First-principles data

beta-Ga2O3 (space group C2/m), interstitial Ti by DD-RSH-CAM (remark: a lower state may be missing; less sure for a partly filled d or f shell; the host's gap may be too wide; this method missed its lab check) -> (3+/4+) transition level above the valence band 3.65 eV, (3+/4+) transition level below the conduction band 2.09 eV, (2+/3+) triple donor level above the valence band 5.18 eV, (2+/3+) triple donor level below the conduction band 0.56 eV
isolated yttrium adatom on an unsupported 2H-MoSe2 monolayer by HSE06 (remark: such values missed their lab check) -> (+/2+) double donor level above the valence band 0.38 eV, (+/2+) double donor level below the conduction band 1.60 eV, charge-state transition energy E(+2/+1) on the absolute vacuum scale -5.35 eV
cubic CaF2, point defect Ni(i) by HSE06 (remark: a lower state may be missing; less sure for a partly filled d or f shell; the host's gap may be too narrow; this method missed its lab check) -> (+/2+) double donor level above the valence band 4.71 eV, (+/2+) double donor level below the conduction band 4.73 eV, (0/+) donor level above the valence band 7.49 eV, (0/+) donor level below the conduction band 1.95 eV
4H-SiC (space group P63mc), point defect Se(C), at the h site of C, total magnetic moment 0 μ_B for q = +2 and 1 μ_B for q = +1 by HISS (remark: this method missed its lab check) -> (+/2+) double donor level above the valence band 2.91 eV, (+/2+) double donor level below the conduction band 0.77 eV
ZrO2 (space group Pca21), point defect Sn(Zr) by DD-RSH-CAM -> (2-/0) transition level above the valence band 4.99 eV, (2-/0) transition level below the conduction band 1.48 eV
an adatom of O on free-standing monolayer 2H-WTe2 by r2SCAN+rVV10 + spin-orbit coupling (remark: the same atoms are lower as another defect; such values missed their lab check) -> (-/0) acceptor level above the valence band 1.07 eV, (-/0) acceptor level below the conduction band -0.21 eV, charge-state transition energy E(0/-1) on the absolute vacuum scale -3.52 eV
Sb on In's site in free-standing monolayer InSe by rev-vdW-DF2 (remark: such values missed their lab check) -> (+/2+) double donor level above the valence band -0.14 eV, (+/2+) double donor level below the conduction band 1.61 eV, charge-state transition energy E(+2/+1) on the absolute vacuum scale -6.30 eV
Mo_Zr in free-standing monolayer 1T-ZrSe2 by rev-vdW-DF2 (remark: such values missed their lab check) -> (+/2+) double donor level above the valence band -0.41 eV, (+/2+) double donor level below the conduction band 0.86 eV, charge-state transition energy E(+2/+1) on the absolute vacuum scale -6.17 eV, (-/0) acceptor level above the valence band 0.17 eV, (-/0) acceptor level below the conduction band 0.29 eV, charge-state transition energy E(0/-1) on the absolute vacuum scale -5.59 eV
monoclinic HfO2, point defect Mn(Hf), lowest-energy configuration for each charge state by r2SCAN (remark: not checked against measurements) -> (-/0) acceptor level above the valence band 1.77 eV, pressure coefficient of ε(0/-1) − E_V 33 meV/GPa, pressure dependence of the (0/-1) level depth below E_C, d(E_C − E_T)/dP -27 meV/GPa
WS2 (2H, freestanding monolayer, 2% biaxial tension) with S in place of one W atom by r2SCAN+rVV10 (remark: such values missed their lab check) -> (0/+) donor level above the valence band -0.19 eV, (0/+) donor level below the conduction band 1.66 eV, charge-state transition energy E(+1/0) on the absolute vacuum scale -6.00 eV, (-/0) acceptor level above the valence band 1.31 eV, (-/0) acceptor level below the conduction band 0.16 eV, charge-state transition energy E(0/-1) on the absolute vacuum scale -4.51 eV
wurtzite AlN (space group P63mc), vacancy of Al next to a vacancy of N, in its lowest form at each charge by DD-r2SCAN (remark: not checked against measurements) -> (-/0) acceptor level above the valence band 2.73 eV, pressure coefficient of ε(0/-1) − E_V -23 meV/GPa, pressure dependence of the (0/-1) level depth below E_C, d(E_C − E_T)/dP 67 meV/GPa
zircon-type HfSiO4, V(O)–H(i), lowest-energy configuration for each charge state by DD-r2SCAN (remark: a doubtful electronic state; not checked against measurements) -> (2-/-) double acceptor level above the valence band 6.86 eV, pressure coefficient of ε(-1/-2) − E_V 21 meV/GPa, pressure dependence of the (-1/-2) level depth below E_C, d(E_C − E_T)/dP 3 meV/GPa
Si, point defect Ta(i), M_tot = 2 μ_B at q = +1, M_tot = 1 μ_B at q = 0 by DD-r2SCAN (remark: the spin is unsure) -> (0/+) donor level above the valence band 0.59 eV, (0/+) donor level below the conduction band 0.56 eV [measured: Si (Fd-3m): defect level below the conduction band 0.58 eV (for Ta, donor, probably interstitial)]
Al7ScN8 (space group Cm), point defect Cl(i), ordered alloy by HSE06 (remark: a lower state may be missing; not converged with the cell's size; the host's gap may be too narrow; the guest may have taken a host atom's site; this method missed its lab check) -> (2+/3+) triple donor level above the valence band 0.80 eV, (2+/3+) triple donor level below the conduction band 4.58 eV
GaN, point defect V(Ga), M_tot = 2 μ_B at q = -1, M_tot = 1 μ_B at q = -2 by r2SCAN (remark: this method missed its lab check) -> (2-/-) double acceptor level above the valence band 1.36 eV, (2-/-) double acceptor level below the conduction band 1.00 eV
alpha-Al2O3 (space group R-3c), point defect Pt(Al) by HSE06 (remark: spin-orbit coupling matters here, and is left out; less sure for a partly filled d or f shell; a charge may not be stable; the carriers may be the host's own; the host's gap may be too narrow) -> (+/2+) double donor level above the valence band 0.10 eV, (+/2+) double donor level below the conduction band 8.01 eV